Compound, Space group, Functional, Result
Sn1 Y2 Zn2, P4/mbm, r2SCAN meta-GGA, states at the Fermi level 0.31 per eV per atom
Cd3 Na2 O10 Si3, C2/c, HSE06 hybrid DFT, calculated band gap 4.26 eV
Ti4AlGeC2, P-6m2, r2SCAN meta-GGA, states at the Fermi level per eV per atom of its element (Ti 3d) 0.61; states at the Fermi level per eV per atom of its element (Al 3p) 0.15; states at the Fermi level per eV per atom of its element (Ge 4s) 0.017; states at the Fermi level per eV per atom of its element (Ge 4p) 0.19; states at the Fermi level per eV per atom of its element (C 2p) 0.032
Be1 Cs2 Te4 Ti1, Fddd, r2SCAN+rVV10, "electrons per atom (filled shells, Cs 5p) 6.0; band centre from the valence band top (filled shells, Cs 5p) -8.51 eV; electrons per atom (filled shells, Ti 3d) 2.8; band centre from the valence band top (filled shells, Ti 3d) -1.71 eV; electrons per atom (filled shells, Te 5s) 1.7; band centre from the valence band top (filled shells, Te 5s) -10.44 eV"